Simulation summary

Compound	Space group	Case	Method	Remark	Result
one Zr atom on free-standing monolayer 1H-MoS₂ with O substituting both S atoms of one column	-	at its final position after adsorption	r2SCAN+rVV10	-	Bader charge of Zr 1.66 e; Hirshfeld moment of Zr 0.66 μB; net spin moment 2 μB; shortest Zr-O distance 1.90 Å; shortest Zr-S distance 2.51 Å; shortest Zr-Mo distance 2.69 Å
Ni2Si	Pnma	Zr migration by the vacancy mechanism, on Ni's site, paired with a vacancy of Ni, axes b < a < c	DFT (r2SCAN)	-	Bader charge of Zr (at the transition state) 1.51 e; magnetic moment of Zr (at the transition state) 0 μB; relaxation volume (at the transition state) 14.1 Å³; shortest Zr-Si distance (at the transition state) 2.55 Å; shortest Zr-Ni distance (at the transition state) 2.57 Å
Zr on Ta's site in amorphous Ta75Si25	-	mean over sites	DFT (r2SCAN)	a learned potential made the glass	Bader charge of Zr 1.05 e; Bader volume of Zr 14.1 Å³; magnetic moment of Zr 0 μB; distance from Zr to its nearest atom 2.58 Å
hydroxylated (1̄11) surface of monoclinic ZrO₂ with 4.5 bridging OH groups per nm²	-	surface Zr atom (bonded to 6 O, and to N of the adsorbate; 1.6 Å below the adsorbate-free surface's top heavy atom) beside intact adsorbed N2H4, surface concentration Γ = 0.75 nm⁻²	r2SCAN on r2SCAN+rVV10 geometries	-	Bader charge of Zr (ground state) 2.65 e; Bader charge of Zr (with the core hole, counting its charge) 2.70 e